According to RPBE, a Pd5Se4(10-3) slab (space group P21/c) has a work function of 5.09 eV.

According to DFT-r2SCAN, a neutral O vacancy in PdLaNaO3 (space group P-1) (O-rich) has a defect formation energy of 2.67 eV.

According to r2SCAN+rVV10, Gd5Sb3 (space group P63/mcm) has a volume of 28.3 Å³ per atom.

According to DFT-r2SCAN, the (011) surface of Fe7Al12 (space group P-1) has a surface energy of 1.79 J/m².

According to OFR2, Co2Fe (space group I4/mmm) has a volume of 10.9 Å³ per atom.

At the rev-vdW-DF2 level, a Bi3Sb(10-14) slab (space group R3m) shows a surface energy of 0.40 J/m².

At the DFT-r2SCAN level, Cu2HfP2 (space group P-3m1) shows a shear modulus of 70 GPa and a Young's modulus of 180 GPa.

According to a search for surface states (r2SCAN), BeZnGe2N4 (space group Pmn21) has a calculated part of the gap that surface states fill of 0.16 eV, a calculated reach of filled surface states into the gap of 0.07 eV and a calculated reach of empty surface states into the gap of 0.09 eV.

At the DFT-HSE06 level, ordered In0.75Ga0.25Sb (space group I-42m) shows a calculated least direct gap of 0.43 eV and a calculated band gap with spin-orbit coupling of 0.17 eV.

According to HSEsol, Lu12Y11MoO48 (space group Cm) has a volume of 12.1 Å³ per atom.

According to DFT-r2SCAN, Pt4Ni3 (space group I4/mmm) has a bulk modulus of 240 GPa.

At the r2SCAN+rVV10 level, Ge3TeSe2 (space group P-3m1) shows a shear modulus of 20 GPa and a Young's modulus of 50 GPa.

According to r2SCAN+rVV10, GaMg2PN4 (space group Pmn21) has an energy of formation of -1.02 eV per atom.

At the DFT-r2SCAN level, a neutral Y vacancy in NiCoY (space group Imma) shows a change of the net moment by a vacancy of 0.71 μB.

At the DFT-r2SCAN level, the (100) surface of cubic perovskite BaMoO3 (space group Pm-3m) shows a surface energy of 1.30 J/m².

At the DFT-r2SCAN level, SnGaMn (space group P4/nmm) shows a shear modulus of 38 GPa and a Young's modulus of 97 GPa.

At the r2SCAN+U level, Mn2LiF7 (space group C2/c) (remark: the magnetic order is undecided) shows a net moment of 0.80 μB per atom.

At the DFT-r2SCAN level, Nb6CsS8 (space group P-3) shows an elongation of the equilibrium shape of 1, a flatness of the equilibrium shape of 1.01, a mean surface energy of the equilibrium shape of 0.952 J/m², a formation energy of a 5 nm particle of -1.216 eV per atom and a sphericity of the equilibrium shape of 0.96.

At the r2SCAN+rVV10 level, Ta2TlS4 (space group Imm2) shows a shear modulus of 33 GPa and a Young's modulus of 84 GPa.

According to DFT-r2SCAN, yttrium disulfide (YS2) (space group C2/m) has a bulk modulus of 76 GPa.

According to r2SCAN+rVV10, WZn8Cd16Mg7Se32 (space group P1) has a net moment of 0.00 μB per atom.

According to DFT-r2SCAN, an ordered Hf0.5Zr0.5(21-30) slab (space group P-6m2) has a surface energy of 1.93 J/m².

At the r2SCAN+rVV10 level, K2TeSe2 (space group Cmc21) shows a flatness of the equilibrium shape of 1.04.

According to DFT-r2SCAN, ZnCo2Zr2 (space group P4/mbm) has a net moment of 0.00 μB per atom.

According to HSE06 with spin-orbit coupling, Ag2HgSiTe2Se2 (space group C2) has a calculated band gap of 0.86 eV.

According to DFT-r2SCAN, Fe2CrAl (space group Fm-3m) has a shear modulus of 82 GPa and a Young's modulus of 204 GPa.

At the DFT-r2SCAN level, ScIn28Ga3O48 (space group P-1) shows a shear modulus of 67 GPa and a Young's modulus of 178 GPa.

At the r2SCAN+rVV10 level, Zr2InN (space group P63/mmc) shows an elongation of the equilibrium shape of 1.23, a flatness of the equilibrium shape of 1, a share of the equilibrium shape on its main form of face of 46 %, a mean surface energy of the equilibrium shape of 1.86 J/m², a formation energy of a 5 nm particle of -1.013 eV per atom and a sphericity of the equilibrium shape of 0.94.

According to RPBE, an IrNi4(121) slab (space group I4/m) has an adsorption energy of H by RPBE of -0.46 eV, an adsorption energy of OH by RPBE of 0.14 eV and an adsorption energy of H less that of OH by RPBE of -0.60 eV.

At the the study of doping limits (r2SCAN+rVV10, against HSE06's band edges) level, TmCuS2 (space group Pnma) shows a n-type doping limit below the conduction-band bottom of 1.29 eV and a p-type doping limit above the valence-band top of 0.31 eV.

At the r2SCAN+U ΔSCF, scaled to measurement level, barium monofluorophosphate (BaPO3F) (space group P21/c) shows an estimated energy of Ce³⁺'s lowest 4f-5d absorption of 4.39 eV.

According to DFT-r2SCAN, W54F (space group P-4m2) (no spin) has a density of 18.97 g/cm³, a cohesive energy of 7.79 eV/atom and a states at Fermi level of 0.41 per eV per atom.